First-principles data

| Formula | Symmetry | System | Theory | Remark | Surface energy [J/m²] |
|---|---|---|---|---|---|
| orthorhombic InAuLa | No. 62 | (110) surface, thickness t = 8.1 Å | PET-OMAD-S (machine-learned potential) | - | 1.0 |
| rhombohedral SnGe$_4$Se$_2$Te$_3$ | No. 160 | (11$\bar{2}$0) surface, thickness t = 6.2 Å | r2SCAN | doubtful: the cell's symmetry or starting geometry may have kept it from a lower structure | 0.3 |
| orthorhombic W$_6$NbTa$_5$ | No. 71 | (001) surface, thickness t = 20.4 Å | PBEsol | - | 3.2 |
| monoclinic CuAuSr$_2$ | No. 11 | (010) surface, thickness t = 8.9 Å | r2SCAN | - | 0.6 |
| ilmenite-type MgGeO3 | R-3 | (10-11) surface, 4.1 Å film | MACE-MPA-0 (machine-learned potential) | - | 1.2 |
| rhombohedral AlB$_3$N$_4$ | No. 160 | (11$\bar{2}$0) surface, thickness t = 5.4 Å | WC | doubtful: it includes the strain energy of another functional's geometry | 1.4 |
| monoclinic RuAsTe | No. 14 | (001) surface, thickness t = 11.7 Å | rSCAN | doubtful: it includes the strain energy of another functional's geometry | 1.1 |
| orthorhombic zinc metasilicate | No. 30 | (010) surface, thickness t = 7.2 Å | SevenNet-l3i5+D3(BJ) (machine-learned potential) | - | 0.9 |
| hexagonal InZnMg | No. 187 | (11$\bar{2}$0) surface, thickness t = 11.6 Å | LDA | doubtful: it includes the strain energy of another functional's geometry | 0.8 |
| monoclinic BiAuMgTe$_3$ | No. 11 | (110) surface, thickness t = 7.8 Å | optB86b-vdW | doubtful: it includes the strain energy of another functional's geometry | 0.3 |
| cubic CuMn$_4$S$_8$ | No. 216 | (001) surface, thickness t = 9.2 Å | PET-OMat-S (machine-learned potential) | not the ground state | 0.3 |
| orthorhombic magnesium silicide | No. 62 | (001) surface, thickness t = 8.0 Å | r2SCAN+D4 | doubtful: it includes the strain energy of another functional's geometry | 0.8 |
| tetragonal InBa$_2$O$_4$ | No. 139 | (001) surface, thickness t = 13.1 Å | r2SCAN | - | 0.6 |
| Ta2WC3 | I4/mmm | (001) surface, 19.8 Å film | r2SCAN+rVV10+SOC | doubtful: it includes the strain energy of another functional's geometry | 1.7 |
| Ca3Pd2 | P4/mbm | (101) surface, 14.5 Å film | r2SCAN | - | 0.9 |
| tetragonal AuIrTi$_4$ | No. 123 | (110) surface, thickness t = 4.3 Å | r2SCAN | - | 2.1 |
| Sc5Ir4In | P4/mmm | (101) surface, 9.2 Å film | LAK | doubtful: it includes the strain energy of another functional's geometry | 1.9 |
| tetragonal Zn$_2$PdTa | No. 123 | (110) surface, thickness t = 10.1 Å | r2SCAN | - | 1.9 |
| LaSbP2 | Cm | (010) surface, 7.9 Å film | PBEsol+D3(BJ) | doubtful: it includes the strain energy of another functional's geometry | 1.2 |
| TaRu5Si4 | P4/mmm | (101) surface, 5.7 Å film | SG4 | doubtful: it includes the strain energy of another functional's geometry | 3.0 |
| monoclinic Sn$_4$NiPd | No. 14 | (010) surface, thickness t = 3.5 Å | PBEsol | - | 0.9 |
| orthorhombic MoNb$_2$Ge$_6$ | No. 21 | (001) surface, thickness t = 20.1 Å | PBEsol | - | 1.8 |
| monoclinic Sn$_3$InPt$_2$Sr$_2$ | No. 8 | (010) surface, thickness t = 11.1 Å | r2SCAN+SOC | doubtful: it includes the strain energy of another functional's geometry | 0.9 |
| orthorhombic CuRhCa$_3$ | No. 59 | (001) surface, thickness t = 6.5 Å | r2SCAN | - | 0.6 |